Compound & Space group & Functional & Remark & E_form [eV/atom] & measured \\
\hline
YPtSn & #186 & SCAN+rVV10 & - & -1.28 & - \\
Rb2BiSbO4 & C2 & MACE-MPA-0 (machine-learned potential) & - & -1.57 & - \\
CsLiHgS2 & #119 & HSE06 & - & -0.97 & - \\
CaGa2SiN4 & #121 & LDA & doubtful: it includes the strain energy of another functional's geometry & -1.04 & - \\
RuPt2RhAl2 & #115 & r2SCAN+SOC & - & -0.20 & - \\
AgHg2GaS4 & #121 & r²SCAN & - & -0.44 & - \\
HfNb2Se5Te & #8 & r2SCAN+rVV10 & - & -1.05 & - \\
Mg2Al2Se3Te2 & P-3m1 & SCAN & doubtful: it includes the strain energy of another functional's geometry & -1.01 & - \\
BaCdOSe & #186 & r2SCAN+D4 & - & -1.89 & - \\
ordered Ba0.5Ca0.5AuP & #164 & LDA & doubtful: it includes the strain energy of another functional's geometry & -0.94 & - \\
ordered Cd0.25Hg0.25Zn0.5Te0.75Se0.25 & #8 & PBEsol & - & -0.35 & - \\
CuSnBi & F-43m & LDA & - & 0.13 & - \\
ordered Ba0.5Sr0.5SeO4 & #164 & PBEsol & - & -1.72 & - \\
IrNiSi2 & #26 & PBEsol & - & -0.66 & - \\
Sc2RhZn & P4/mmm & AM05 & - & -0.65 & - \\
HfSn2GeO8 & #35 & GAM & doubtful: it includes the strain energy of another functional's geometry & -1.84 & - \\
MgRhGa & #189 & PBEsol & - & -0.49 & - \\
TaNbSi & #69 & HSE06 & - & -0.69 & - \\
trinickel silicide & #194 & MACE-MPA-0 (machine-learned potential) & - & -0.42 & Ni3Si (Pm-3m): formation enthalpy -149 kJ/mol (298 K) \\
caesium hexafluorotantalate & #225 & SCAN & - & -3.46 & - \\
Ca3MgO4 & #65 & RPA@r2SCAN & - & -3.11 & - \\
Hf2GeS4Se2 & #8 & SevenNet-0+D3(BJ) (machine-learned potential) & - & -1.17 & - \\
TiWCu & P4/nmm & PET-MAD-S 1.6 (machine-learned potential) & - & -0.13 & - \\
GaBNAs & #187 & LDA & doubtful: it includes the strain energy of another functional's geometry & 0.14 & - \\